GaAl₂PSb₂ (P3m1, trigonal) | PET-OMAD-S (machine-learned potential) | lowest optical phonon at the zone centre (negative if imaginary): 41.47 cm⁻¹
HfWRuC (P-6m2) | PBEsol | lowest optical phonon at the zone centre (negative if imaginary): 47.62 cm⁻¹